Computed values

formula	symmetry	method	remark	strong-absorption onset (α = 10 μm⁻¹) [eV]	R at 589 nm [%]	589 nm refractive index	optical extinction coefficient at a wavelength of 589 nm	193 nm refractive index	optical extinction coefficient at a wavelength of 193 nm
Sr2CrTaO6	P4/mbm	r²SCANh	not the ground state	4.475	13.35	2.151	0.001	2.624	0.770